First-principles data

- amorphous In-Ga-Zn oxide (In:Ga:Zn = 3:1:2), O atom (bonded to 2 In and 1 Ga; 3.59 Å from the defect) at interstitial H (charge +1; as a hydroxyl; nearest metals In at 2.5 Å, Zn at 2.5 Å, Zn at 2.5 Å, Ga at 2.7 Å and Ga at 3.0 Å): r2SCAN (remark: not checked against measurements; a learned potential made the glass; without the cell's charged background, about 0.2 eV higher per unit of positive charge; with the core hole its sign may differ) initial-state O 1s core-level binding energy shift relative to the O average in the defect-free film -0.35 eV, initial-state oxygen 1s core-electron binding energy minus that of the same atom without the defect -0.05 eV
- amorphous 5:1:3 indium-gallium-zinc oxide, O atom (bonded to 2 In and 1 Ga; 2.96 Å from the defect) at an O vacancy holding two H (charge +2; as one H on metal and a hydroxyl; the missing O was bonded to 3 In and 1 Zn; nearest metals In at 2.1 Å, In at 2.1 Å, In at 2.6 Å, Zn at 2.7 Å and In at 3.6 Å): r2SCAN (remark: not checked against measurements; a learned potential made the glass; includes a lasting rearrangement of the glass; without the cell's charged background, about 0.2 eV higher per unit of positive charge; with the core hole its sign may differ) initial-state O 1s core-level binding energy shift relative to the O average in the defect-free film -0.08 eV, initial-state oxygen 1s core-electron binding energy minus that of the same atom without the defect 0.03 eV
- amorphous 2:1:1 indium-gallium-zinc oxide, O atom (bonded to 4 In; to 3 In without the defect; 3.02 Å from the defect) at an O vacancy (charge 0; the missing O was bonded to 2 In and 1 Ga; nearest metals In at 1.6 Å, In at 1.8 Å, In at 2.7 Å, Ga at 2.8 Å and Ga at 3.4 Å): r2SCAN (remark: not checked against measurements; a learned potential made the glass; with the core hole its sign may differ) initial-state O 1s core-level binding energy shift relative to the O average in the defect-free film -0.01 eV, initial-state oxygen 1s core-electron binding energy minus that of the same atom without the defect 0.48 eV
- low-density a-InGaZnO4 (ρ = 5.53 g/cm³), O atom (bonded to 3 In and 1 Zn; to 2 In and 1 Zn without the defect; 3.92 Å from the defect) at an O vacancy holding one H (charge -1; as H on metal; the missing O was bonded to 3 In and 1 Ga; nearest metals Ga at 1.9 Å, In at 2.6 Å, In at 2.7 Å, In at 3.1 Å and Ga at 3.2 Å): r2SCAN (remark: not checked against measurements; a learned potential made the glass; metals trap two of the electrons, and in HSE06 such forms are almost never as stable as charge +1; includes a lasting rearrangement of the glass; without the cell's charged background, about 0.2 eV higher per unit of positive charge; with the core hole its sign may differ) initial-state O 1s core-level binding energy shift relative to the O average in the defect-free film -0.24 eV, initial-state oxygen 1s core-electron binding energy minus that of the same atom without the defect 0.01 eV